formula & space group & experiment & theory & result \\
\hline
Co3Ni & P63/mmc & - & DFT (PBE) & density 8.99 g/cm³; E$_{hull}$ (compound itself excluded from the hull) -24 meV atom⁻¹; cohesive energy per atom 4.98 eV per atom; Fermi-level density of states 0.61 per eV per atom \\
monoclinic Ag2 Ca1 Cl6 Mn1 & P2$_1$/m & - & r2SCAN+U & density 3.54 g/cm³; E$_{hull}$ (compound itself excluded from the hull) 46 meV atom⁻¹ \\
rhombohedral Ag2 Mn1 O2 & R$\bar{3}$m & - & r2SCAN meta-GGA & density 7.63 g/cm³; E$_{hull}$ (compound itself excluded from the hull) 52 meV atom⁻¹; cohesive energy per atom 4.08 eV per atom; Fermi-level density of states 0.31 per eV per atom \\
rhombohedral Cu1 Lu1 Pb1 S3 & R3m & Cu1 Lu1 Pb1 S3 (phase not stated): density 7.124 g/cm³ (orthorhombic, calculated from X-ray cell) & r2SCAN+rVV10 & density 6.94 g/cm³; E$_{hull}$ (compound itself excluded from the hull) 64 meV atom⁻¹; cohesive energy per atom 4.73 eV per atom \\
monoclinic Ge1 K1 O5 Ru1 & C2/c & - & r2SCAN meta-GGA & density 4.71 g/cm³; cohesive energy per atom 4.68 eV per atom \\
LiSi2BO6 & C2 & - & r2SCAN meta-GGA & density 2.66 g/cm³; E$_{hull}$ (compound itself excluded from the hull) 43 meV atom⁻¹; cohesive energy per atom 6.22 eV per atom \\
tetragonal Ga2 Ir2 Mn8 Pt7 & I4mm & - & r2SCAN meta-GGA & density 13.55 g/cm³; E$_{hull}$ (compound itself excluded from the hull) 57 meV atom⁻¹; cohesive energy per atom 5.14 eV per atom; Fermi-level density of states 0.19 per eV per atom \\
monoclinic Rh1 Si4 Y5 & P2$_1$/m & - & r2SCAN meta-GGA & density 5.02 g/cm³; E$_{hull}$ (compound itself excluded from the hull) 61 meV atom⁻¹; cohesive energy per atom 5.33 eV per atom; Fermi-level density of states 0.43 per eV per atom \\